Crystal	Symmetry	Case	Method	Result	measured
Mg3Y2Au2	Cmmm, no. 65	-	r2SCAN+rVV10	density of states within about 0.4 eV of the Fermi level 0.538 states/eV per atom	-
NbSe2	P63/mmc	-	r2SCAN+D3(BJ)	density of states within about 0.4 eV of the Fermi level 0.596 states/eV per atom	-
Fe2NiGa	F-43m, no. 216	Ga_Ni^×, 32-atom cell	LDA	density of states within about 0.4 eV of the Fermi level 0.758 states/eV per atom; spin polarisation near the Fermi level -30.73 %; net spin moment of the cell 36.71 μB; largest spin moment on one atom 2.518 μB	-
manganese distannide	I4/mcm, no. 140	-	vdW-DF-cx+SOC	density of states within about 0.4 eV of the Fermi level 0.616 states/eV per atom; largest spin moment on one atom 2.186 μB; largest orbital moment on one atom, in size 0.036 μB	ordered moment 2.36 μB (CuAl2 (C16) type, for Mn, 77 K, neutron diffraction)
Hf4Ta4TeSe3	I4mm	-	r2SCAN-L	density of states within about 0.4 eV of the Fermi level 0.575 states/eV per atom	-
FeCo8Ni3	P-31m, no. 162	-	optB88-vdW	density of states within about 0.4 eV of the Fermi level 1.135 states/eV per atom; spin polarisation near the Fermi level -58.30 %; largest spin moment on one atom 2.504 μB	-
Nb2WCo9	P4/mmm	-	rVV10	density of states within about 0.4 eV of the Fermi level 0.950 states/eV per atom	-
NbAlC	P4/nmm, no. 129	V_Nb^×, 48-atom cell	r2SCAN+D3(BJ)-ATM	density of states within about 0.4 eV of the Fermi level 0.422 states/eV per atom	-
V2TaMoS8	P-6m2, no. 187	-	LDA	density of states within about 0.4 eV of the Fermi level 0.465 states/eV per atom; spin polarisation near the Fermi level -12.03 %; largest spin moment on one atom 0.770 μB	-
Y8Pt3PSe4	R-3m	neutral Pt interstitial, 32-atom cell	HISS	density of states within about 0.4 eV of the Fermi level 0.462 states/eV per atom	-
NiCu5Al2	P4/mmm	-	OFR2	density of states within about 0.4 eV of the Fermi level 0.377 states/eV per atom	-
WMoIrAg	Pmm2, no. 25	V_Ag^× (next to 4 Ag, 2 Mo and 6 W), 32-atom cell	HISS	density of states within about 0.4 eV of the Fermi level 0.583 states/eV per atom	-